Compound & Symmetry & Case & Method & Result \\
\hline
antifluorite dipotassium hexabromoosmate & - & Cl_Br, 1/24 substitution & DFT (PBE) & N(E) within ~0.4 eV of EF 0.441 states/eV per atom; DOS spin polarization near EF -68.12 %; net μ_spin per cell 8 μB; largest atomic spin magnetic moment 1.320 μB \\
monoclinic W3NbSe2Te6 & Pm & two-dimensional structure, 1L & r²SCAN+rVV10 & N(E) within ~0.2 eV of EF 0.229 states/eV per atom \\